Computed values

crystal & symmetry & case & functional & heat of formation [eV atom⁻¹] \\
\hline
Nb$_2$Cd$_2$O$_6$F & Fd$\bar{3}$m & - & r2SCAN meta-GGA & -2.4 \\
Cu$_2$RuCa$_3$ & Cmcm & - & r2SCAN meta-GGA & 0.0 \\
Sc$_2$SeS$_2$ & C2/c & - & r2SCAN+rVV10 & -2.1 \\
In$_3$Ni$_2$Sc$_4$Si & P2/m & - & r2SCAN meta-GGA & -0.6 \\
HfZnN & Ibam & - & r2SCAN meta-GGA & -1.2 \\
LiSm2YTe5 & C2/m & - & r2SCAN meta-GGA & -1.6 \\
Sc2B3N5 & P21 & - & r2SCAN meta-GGA & -1.6 \\
HfGaN$_2$ & P2/m & - & r2SCAN meta-GGA & -1.2 \\
WCrF$_7$ & P$\bar{1}$ & - & r2SCAN+U+rVV10 & -2.8 \\
Ca2Ga2O5 & Ima2 & - & r2SCANh & -2.6 \\
LaBiHfO5 & P-4 & no spin & r2SCAN+rVV10 & -3.1 \\
NiLa$_2$Ba$_2$As$_4$ & P2$_1$/m & - & r2SCAN meta-GGA & -1.3 \\
BeV$_{12}$Nb$_4$SiB$_8$ & P4/mcc & - & r2SCAN meta-GGA & -0.7 \\
PNO$_5$ & P2$_1$/m & - & r2SCAN+rVV10 & -1.2 \\
In$_4$Zn$_2$HgSe$_9$ & C2 & - & r2SCAN+rVV10 & -0.7 \\
Ba$_3$B$_2$ & I4/mmm & - & r2SCAN meta-GGA & -0.1 \\